First-principles data

transition-state theory on r²SCAN+rVV10 gives the reaction Mo(PhEt)2 → C16H19Mo* + H* (by C-H scission; Mo(PhEt)2 = bis(ethylbenzene)molybdenum) at a full inhibitor layer of pyridine (bound by pyridine → C5H4N* + ½ H2; 4.7 per nm²), less one molecule per cell, on bare tungsten(110) (1.48 nm² slab cell, gas phase at 10 Pa) (remark: not checked against measurements; a spectator ligand has slipped on or left its metal; a structure isn't fully relaxed; assumes that the H is carried off; other bonds change too; the inhibitors move aside, over an unknown barrier; with estimated vibrations) a log10(r_net / s⁻¹) per site at 150 °C, competing reactions neglected of 2.0, a log10(r_net / s⁻¹) per site at 250 °C, competing reactions neglected of 1.8 and a log10(r_net / s⁻¹) per site at 350 °C, competing reactions neglected of 1.1.